Within HSE06 ΔSCF on r2SCAN geometries, an O atom (neighbours In at 2.10 Å (which has 5 O), In at 2.14 Å (5 O), In at 2.19 Å (5 O); 3.18 Å from the defect) at an O vacancy (charge +2; the missing O was bonded to 3 In; nearest metals In at 2.3 Å, In at 2.5 Å, In at 3.2 Å, In at 3.6 Å and In at 3.7 Å) in amorphous indium-zinc oxide (5:1 In:Zn) (remark: not checked against measurements; a learned potential made the glass; includes a lasting rearrangement of the glass; without the cell's charged background, about 0.2 eV higher per unit of positive charge) is found to have a core-level O 1s binding-energy shift (relative to its element's mean in the defect-free film) of -0.02 eV. An O atom (bonded to 3 Al at 1.73 to 1.90 Å; bonded to the added Al; 2.8 Å into the amorphous Al2O3 from the electrode's outer plane) at Al on Mo's site (1.0 Å outside the electrode's outer plane) in a stack of a-Al2O3 between two Mo(110) contacts (6.2 extra O/nm²) was studied in PBEsol ΔSCF on r2SCAN geometries (remark: atoms' shifts narrowly missed their lab check; one small model of the interface; the stack has a lower, rebuilt form; the shift's zero is unsure by a few tenths of an eV), where its core-level O 1s binding-energy shift (relative to the mean line 3 to 5.5 Å from the metal in the amorphous Al2O3 without the defect) equals -0.34 eV, its initial-state part of the O 1s shift (relative to the mean line 3 to 5.5 Å from the metal in the amorphous Al2O3 without the defect) equals -0.06 eV and its final-state (screening) part of the O 1s shift (relative to the mean line 3 to 5.5 Å from the metal in the amorphous Al2O3 without the defect) equals -0.28 eV. An O atom (bonded to 4 Ga at 1.97 to 2.19 Å; 0.2 Å from the defect's centre; 1.4 Å into the GaN from the interface at the Ga face (0001) of GaN) at an N vacancy (charge 0; spin moment 1 μB; 1.3 Å into the GaN from the interface at the Ga face (0001) of GaN) in a stack of SiO2/GaN (polar faces) was studied in PBEsol ΔSCF on HSE06 geometries (remark: atoms' shifts narrowly missed their lab check; one small model of the interface; the mean of any spin-split line; atoms move off their sites), where its core-level O 1s binding-energy shift (relative to the same atom without the defect) equals 1.23 eV. Within r2SCAN ΔSCF on HSE06 geometries, an O atom (bonded to 2 Si at 1.61 Å with an angle of 140°; 3.8 Å from the defect's centre; 3.5 Å into the amorphous SiO2 from the interface) at a Si dangling bond (backed by three Si, a centre of the Pb family) with added F (charge 0; 0.3 Å into the Si0.75Ge0.25 from the interface) in a stack of SiO2 on (110)-oriented Si0.75Ge0.25 strained to match the silicon lattice (remark: atoms' shifts narrowly missed their lab check; one small model of the interface) is found to have a core-level O 1s binding-energy shift (relative to the mean line inside the amorphous SiO2 without the defect) of -0.25 eV. An O atom (neighbours Ga at 1.98 Å (which has 4 O), Zn at 1.99 Å (4 O), Zn at 2.01 Å (4 O), Zn at 2.01 Å (4 O); 2.51 Å from the defect) at interstitial H (charge -1; as H on metal; nearest metals Zn at 1.7 Å, Ga at 1.8 Å, Zn at 2.2 Å, Zn at 3.0 Å and Zn at 3.1 Å) in amorphous gallium-zinc oxide (1:5 Ga:Zn) was studied in HSE06 ΔSCF on r2SCAN geometries (remark: not checked against measurements; a learned potential made the glass; usually not the lowest form at this charge; without the cell's charged background, about 0.2 eV higher per unit of positive charge), where its core-level O 1s binding-energy shift (relative to its element's mean in the defect-free film) equals 0.13 eV. Within r2SCAN ΔSCF, an O atom (neighbours Zn at 1.91 Å (which has 4 O), Zn at 1.93 Å (4 O), Zn at 1.93 Å (4 O), Zn at 2.46 Å (5 O); 3.02 Å from the defect) at interstitial H (charge -1; as H on metal; nearest metals Zn at 1.6 Å, Zn at 1.7 Å, Zn at 2.8 Å, Zn at 3.1 Å and Zn at 3.2 Å) in amorphous indium-zinc oxide (1:3 In:Zn) (remark: not checked against measurements; a learned potential made the glass; usually not the lowest form at this charge; includes a lasting rearrangement of the glass; without the cell's charged background, about 0.2 eV higher per unit of positive charge) is found to have a core-level O 1s binding-energy shift (relative to its element's mean in the defect-free film) of -0.27 eV. An O atom (in C5H7O2; bonded to C, and to Si of the surface; one of 2 alike) of reacted acetylacetone (enol) (split into C5H7O2 (on Si) and H (on Si)) on bare Si(111), with adatoms and rest atoms (2×2) (coverage 0.65 per nm²) was studied in r2SCAN ΔSCF on r2SCAN+rVV10 geometries (remark: not checked against measurements; the real surface's full reconstruction is left out; other products may be lower; less sure, as electrons probably drifted into a level that the hole pulls down), where its core-level O 1s binding-energy shift (relative to O bonded to C in gaseous Hacac) equals 0.43 eV and its final-state (screening) part of the O 1s shift (relative to O bonded to C in gaseous Hacac) equals -2.25 eV. Within PBEsol ΔSCF on HSE06 geometries, an O atom (bonded to 2 Si at 1.62 to 1.66 Å with an angle of 155°; 2.9 Å from the defect's centre; 0.4 Å into the amorphous SiO2 from the interface) at a Si dangling bond (backed by two O and one Si) with added NH2 (charge 0; 1.7 Å into the amorphous SiO2 from the interface) in a stack of SiO2 on (110) silicon (remark: atoms' shifts narrowly missed their lab check; one small model of the interface) is found to have a core-level O 1s binding-energy shift (relative to the mean line inside the amorphous SiO2 without the defect) of -0.74 eV, an initial-state part of the O 1s shift (relative to the mean line inside the amorphous SiO2 without the defect) of 0.31 eV and a final-state (screening) part of the O 1s shift (relative to the mean line inside the amorphous SiO2 without the defect) of -1.05 eV. Within PBEsol ΔSCF on HSE06 geometries, an O atom (bonded to 3 Ga at 1.87 to 1.95 Å; 3.5 Å from the defect's centre; 3.9 Å into the amorphous InGaZnO4 from the interface) at N on O's site with added H (charge 0; 0.7 Å into the amorphous InGaZnO4 from the interface) in a stack of a-Al2O3/a-InGaZnO4 stack (remark: atoms' shifts narrowly missed their lab check; one small model of the interface; includes a wider rearrangement of the stack) is found to have a core-level O 1s binding-energy shift (relative to the same atom without the defect) of -0.01 eV, an initial-state part of the O 1s shift (relative to the same atom without the defect) of 0.00 eV and a final-state (screening) part of the O 1s shift (relative to the same atom without the defect) of -0.01 eV. An O atom (bonded to 1 P at 1.61 Å and 1 Si at 1.64 Å with an angle of 140°; bonded to the added P; 0.8 Å into the amorphous SiO2 from the interface) at a Ge dangling bond (backed by two Ge and one O) with P in place of the Ge (charge 0; 0.6 Å into the Ge from the interface) in a stack of SiO2 on Ge(001) was studied in PBEsol ΔSCF on HSE06 geometries (remark: atoms' shifts narrowly missed their lab check; one small model of the interface), where its core-level O 1s binding-energy shift (relative to the mean line inside the amorphous SiO2 without the defect) equals -0.40 eV, its initial-state part of the O 1s shift (relative to the mean line inside the amorphous SiO2 without the defect) equals 0.94 eV and its final-state (screening) part of the O 1s shift (relative to the mean line inside the amorphous SiO2 without the defect) equals -1.34 eV. An O atom (neighbours Ga at 1.86 Å (which has 4 O), In at 2.09 Å (5 O), In at 2.22 Å (5 O); 2.57 Å from the defect) at an O vacancy (charge 0; the missing O was bonded to 3 In and 1 Ga; nearest metals Ga at 1.6 Å, In at 2.0 Å, In at 2.3 Å, In at 2.7 Å and Ga at 3.4 Å) in amorphous indium-gallium oxide (3:1 In:Ga) was studied in r2SCAN ΔSCF (remark: not checked against measurements; a learned potential made the glass; it may ionize in a larger cell), where its core-level O 1s binding-energy shift (relative to its element's mean in the defect-free film) equals 0.06 eV. An O atom (bonded to H and O, and to Hf of the surface) of intact adsorbed H2O2 on clean (001)-oriented monoclinic HfO2 surface (adsorbate coverage of 0.95 per nm²) was studied in HSE06 ΔSCF on r2SCAN+rVV10 geometries (remark: not checked against measurements; the surface is metastable, as it has a lower form; at best metastable, as a reacted form is lower; a bond of the surface opens; less sure, as electrons probably drifted into a level that the hole pulls down), where its core-level O 1s binding-energy shift (relative to O bonded to H and O in gaseous H2O2) equals 0.38 eV. Within r2SCAN ΔSCF on r2SCAN+rVV10 geometries, an O atom (bonded to H and C, and to Zr of the surface; donating an H bond to O) of intact adsorbed CF3COOH on bare monoclinic ZrO2(-111) (coverage 0.75 per nm²) (remark: not checked against measurements; at best metastable, as a reacted form is lower; a bond of the surface opens) is found to have a core-level O 1s binding-energy shift (relative to O bonded to H and C in gaseous CF3COOH) of -3.43 eV, an initial-state part of the O 1s shift (relative to O bonded to H and C in gaseous CF3COOH) of -1.14 eV and a final-state (screening) part of the O 1s shift (relative to O bonded to H and C in gaseous CF3COOH) of -2.29 eV. An O atom (bonded to 2 Zn at 1.93 to 2.03 Å, 1 Ga at 1.95 Å and 1 In at 2.04 Å; 2.6 Å from the defect's centre; 3.4 Å into the amorphous InGaZnO4 from the interface) at an O vacancy with added Cl (charge +1; 3.3 Å into the amorphous InGaZnO4 from the interface) in a stack of amorphous SiO2 on amorphous InGaZnO4 was studied in r2SCAN ΔSCF on HSE06 geometries (remark: atoms' shifts narrowly missed their lab check; one small model of the interface; includes a wider rearrangement of the stack), where its core-level O 1s binding-energy shift (relative to the mean line inside the amorphous InGaZnO4 without the defect) equals 1.00 eV. Within LAK ΔSCF on r2SCAN geometries, an O atom (of a hydroxyl; neighbours Zn at 1.98 Å (which has 4 O), In at 2.09 Å (5 O), In at 2.52 Å (6 O); H at 0.977 Å; 0.98 Å from the defect) at interstitial H (charge -1; as a hydroxyl; nearest metals In at 2.4 Å, In at 2.5 Å, In at 2.6 Å, Zn at 2.6 Å and In at 2.9 Å) in amorphous indium-zinc oxide (2:1 In:Zn) (remark: a learned potential made the glass; the structure isn't a minimum in HSE06; it may ionize in a larger cell; metals trap two of the electrons, and in HSE06 such forms are almost never as stable as charge +1; includes a lasting rearrangement of the glass; without the cell's charged background, about 0.2 eV higher per unit of positive charge) is found to have a core-level O 1s binding-energy shift (relative to its element's mean in the defect-free film) of 1.46 eV. An O atom (bonded to 3 Hf at 2.02 to 2.22 Å; 2.6 Å from the defect's centre; 3.7 Å into the monoclinic HfO2(010) from the electrode's outer plane) at interstitial O (1.9 Å into the monoclinic HfO2(010) from the electrode's outer plane) in a stack of m-HfO2(010) between Pt(111) electrodes was studied in PBEsol ΔSCF on r2SCAN geometries (remark: atoms' shifts narrowly missed their lab check; one small model of the interface), where its core-level O 1s binding-energy shift (relative to the same atom without the defect) equals -0.29 eV, its initial-state part of the O 1s shift (relative to the same atom without the defect) equals -0.34 eV and its final-state (screening) part of the O 1s shift (relative to the same atom without the defect) equals 0.05 eV. Within r2SCAN ΔSCF on HSE06 geometries, an O atom (bonded to 2 Zn at 1.99 to 2.04 Å, 1 Hf at 2.12 Å and 1 In at 2.22 Å; 2.8 Å from the defect's centre; 1.1 Å into the amorphous In3GaZn2O8 from the interface) at an O vacancy with added NH (charge 0; 0.1 Å into the amorphous In3GaZn2O8 from the interface) in a stack of a-HfO2/a-In3GaZn2O8 stack (remark: atoms' shifts narrowly missed their lab check; one small model of the interface; a lower structure may be missing) is found to have a core-level O 1s binding-energy shift (relative to the mean line inside the amorphous In3GaZn2O8 without the defect) of -0.46 eV. Within r2SCAN ΔSCF on HSE06 geometries, an O atom (bonded to 1 Ga at 1.85 Å, 2 Zn at 1.91 to 2.08 Å and 1 In at 2.40 Å; 2.4 Å from the defect's centre; 3.5 Å into the amorphous InGaZn4O7 from the interface) at an O vacancy (charge +2; 2.7 Å into the amorphous InGaZn4O7 from the interface) in a stack of amorphous HfO2 on amorphous InGaZn4O7 (remark: atoms' shifts narrowly missed their lab check; one small model of the interface; includes a wider rearrangement of the stack) is found to have a core-level O 1s binding-energy shift (relative to the same atom without the defect) of 0.29 eV. Within r2SCAN ΔSCF, the complex formed by a N substitutional on O and a Ti substitutional on In in bixbyite indium(III) oxide in Ia-3 (charge +2, on the In site with 6 O at 2.13 to 2.23 Å, atom: O with 1 N at 1.51 Å, 1 Ti at 1.99 Å and 2 In at 2.46 to 2.48 Å, 1.5 Å from the defect) (remark: such values missed their lab check) is found to have a core-level O 1s binding-energy shift (relative to the perfect crystal) of 2.55 eV, an initial-state part of the O 1s shift (relative to the perfect crystal) of 2.59 eV and a final-state (screening) part of the O 1s shift (relative to the perfect crystal) of -0.04 eV. An O atom (neighbours In at 2.03 Å (which has 6 O), In at 2.05 Å (6 O), In at 2.10 Å (6 O)) in amorphous multicomponent oxide with In, Ga and Zn cations in a mole ratio of 3:1:1 (defect-free, melt-quenched sample 8) was studied in LAK ΔSCF on r2SCAN geometries (remark: not checked against measurements; a learned potential made the glass), where its core-level O 1s binding-energy shift (relative to its element's mean in the defect-free film) equals -0.61 eV. The mean line of the regular O atoms inside the amorphous SiO2 on the channel's lower face in a stack of HfO2/SiO2 on Si0.5Ge0.5(001) strained to Si was studied in r2SCAN ΔSCF on HSE06 geometries (remark: one small model of the interface; the alloy is an ordered stand-in; includes this model's interface dipole), where its core-level O 1s binding-energy shift (relative to the mean line inside the amorphous SiO2 on the channel's upper face) equals -0.03 eV. Within r2SCAN ΔSCF, an O atom (neighbours Ga at 2.07 Å (which has 6 O), In at 2.11 Å (6 O), In at 2.14 Å (6 O), In at 2.42 Å (7 O); 3.67 Å from the defect) at an O vacancy (charge +2; the missing O was bonded to 2 In and 2 Ga; nearest metals In at 1.8 Å, Ga at 2.1 Å, In at 2.2 Å, Ga at 2.6 Å and Ga at 3.4 Å) in amorphous indium-gallium oxide (2:1 In:Ga) (remark: not checked against measurements; a learned potential made the glass; includes a lasting rearrangement of the glass; without the cell's charged background, about 0.2 eV higher per unit of positive charge) is found to have a core-level O 1s binding-energy shift (relative to its element's mean in the defect-free film) of -0.99 eV. Within LAK ΔSCF on r2SCAN geometries, an O atom (neighbours Ga at 1.91 Å (which has 3 O), In at 2.09 Å (6 O), In at 2.10 Å (6 O); 3.18 Å from the defect) at an O vacancy (charge 0; the missing O was bonded to 1 In and 2 Ga; nearest metals Ga at 1.5 Å, Ga at 1.8 Å, In at 2.9 Å, In at 2.9 Å and Zn at 3.2 Å) in amorphous multicomponent oxide with In, Ga and Zn cations in a mole ratio of 1:2:1 (remark: not checked against measurements; a learned potential made the glass) is found to have a core-level O 1s binding-energy shift (relative to its element's mean in the defect-free film) of -0.37 eV. An O atom (bonded to 1 H at 0.98 Å and 3 In at 2.27 to 2.30 Å; bonded to the added H; 2.8 Å into the bixbyite In2O3 from the interface) at Hf on In's site with added H (charge +2; 3.6 Å into the bixbyite In2O3 from the interface) in a stack of Al2O3 (amorphous) on In2O3(001) (bixbyite) was studied in r2SCAN ΔSCF on HSE06 geometries (remark: atoms' shifts narrowly missed their lab check; one small model of the interface), where its core-level O 1s binding-energy shift (relative to the same atom without the defect) equals 2.49 eV.